Computed values

| compound | symmetry | functional | remark | mixing energy relative to HfNiBi and HfNiSb in the Pmma structure [meV per atom] |
|---|---|---|---|---|
| Hf4Ni4BiSb3 | Fmm2 | HSEsol | doubtful: it includes the strain energy of another functional's geometry | -2.573 |